Computed values

[r²SCAN+SOC] PtSnSe₄ (space group C2/m, no. 12), atomically thin sheet, thickness 1 layer: conduction band minimum below the vacuum level = 4.68 eV